DFT results

compound  symmetry  method  magnetization M [μ_B/atom]
Ca₂P₂S₆  P2₁/c  r²SCAN  0.00